formula	symmetry	system	functional	average DOS within approximately ±0.4 eV of the Fermi level [states/eV per atom]
Zr₂Ru₁₂Si₇	P6̄	Hf(Zr) center (18-fold site), 1 in 4	HSE	0.534